formula & case & theory & result \\
\hline
TiBr3···CH3Br product complex formed by gas-phase abstraction from TiBr4 by CH3 & spin doublet & ωB97X-D3(BJ) & S − S(separated reactants) at 298 K and 1 bar -110.3 J/(mol K); sum of Hirshfeld atomic charges Σq over the fragment from reactant 1 -0.16 e; integrated spin density on the atoms of reactant 1 0.99 \\
product complex of the gas-phase ligand exchange Cu(acac)2 + BH3 → CuH(acac) + BH2OC(CH3)(CHC(CH3)(O)) & doublet; acac: acetylacetonate & ωB97X-D3(BJ) & S − S(separated reactants) at 298 K and 1 bar -147.7 J/(mol K); copper–hydrogen interatomic distance for the additional bond joining the reactants 1.88 Å; Cu-H Mayer bond order (extra bond between the reactants) 0.20; sum of Hirshfeld atomic charges Σq over the fragment from reactant 1 0.29 e; integrated spin density on the atoms of reactant 1 0.74 \\
the reactant complex of the gas-phase oxidative addition PtCl2(CO)2 + N2H4 → Pt(NH2)2Cl2(CO)2 & singlet & ωB97X-D3(BJ) & S − S(separated reactants) at 298 K and 1 bar -136.3 J/(mol K); sum of Hirshfeld atomic charges Σq over the fragment from reactant 1 -0.01 e \\
Zn(C2H5)2···(CH3)2NNH2 reactant complex on the gas-phase protonolysis pathway to Zn(CH3N(CH3)NH)(C2H5) + C2H6 & singlet spin state & ωB97X-D3(BJ) & S − S(separated reactants) at 298 K and 1 bar -176.1 J/(mol K); sum of Hirshfeld atomic charges Σq over the fragment from reactant 1 -0.15 e \\
reactant complex of the gas-phase protolysis Rh(C2H4)2(acac) + HCOOH → Rh(C2H4)2(HCOO) + Hacac & singlet; Hacac: acetylacetone (enol), acac: acetylacetonate & ωB97X-D3(BJ) & S − S(separated reactants) at 298 K and 1 bar -153.1 J/(mol K); sum of Hirshfeld atomic charges Σq over the fragment from reactant 1 0.09 e \\
the reactant complex of the gas-phase oxidative addition Mo(CH2CHCH2)Cp(CO) + Si2H6 → Mo(CH2CHCH2)(SiH3)2Cp(CO) & singlet & ωB97X-D3(BJ) & S − S(separated reactants) at 298 K and 1 bar -176.0 J/(mol K); molybdenum–hydrogen interatomic distance for the additional bond joining the reactants 1.70 Å; Mo-H Mayer bond order (extra bond between the reactants) 0.56; carbon–silicon interatomic distance for the additional bond joining the reactants 2.57 Å; C-Si Mayer bond order (extra bond between the reactants) 0.15; sum of Hirshfeld atomic charges Σq over the fragment from reactant 1 0.20 e \\
the reactant complex of the gas-phase reaction Si(CH3)3(N(CH3)2) + Si(OH)2(OSiH3)2 → Si(CH3)3(OSi(OH)(OSiH3)2) + HN(CH3)2 & singlet; second reactant: a molecular model of a geminal silanol; surface modeled: silica & ωB97X-D3(BJ) & S − S(separated reactants) at 298 K and 1 bar -199.2 J/(mol K); sum of Hirshfeld atomic charges Σq over the fragment from reactant 1 0.16 e \\
intermediate of the gas-phase reaction Hf(CH3O)3Cp + Si(NH2)4 → Hf(CH3O)2(NH2)Cp + Si(NH2)3(OCH3) & singlet, with both the old and the new bonds; second reactant: a molecular model of an amino group; surface modeled: silicon nitride & ωB97X-D3(BJ) & S − S(separated reactants) at 298 K and 1 bar -240.5 J/(mol K); hafnium–nitrogen interatomic distance for the additional bond joining the reactants 2.40 Å; Hf-N Mayer bond order (extra bond between the reactants) 0.44; sum of Hirshfeld atomic charges Σq over the fragment from reactant 1 -0.08 e \\